First-principles data

Calculations on an O atom (neighbours Ga at 1.91 Å (which has 4 O), Zn at 2.02 Å (4 O), In at 2.04 Å (5 O), In at 2.41 Å (6 O)) in non-crystalline InGaZnO4 (defect-free, melt-quenched sample 3, broadened by 1 eV, energy scale aligned to the experimental peak of ZnO) with r²SCAN with a full core hole (remark: such values missed their lab check; a learned potential made the glass) yield an O K-edge absorption onset at a cross section of 0.25 Mb of 531.92 eV, an E_centroid (O K-edge XAS, 528–548 eV) of 538.49 eV, an O K-edge NEXAFS peak position (1st of 3) of 533.7 eV, an E_peak (O K-edge XAS, 2nd of 3 peaks) of 537.8 eV and an energy of the 3rd of 3 peaks in the O K-edge XAS spectrum of 539.4 eV.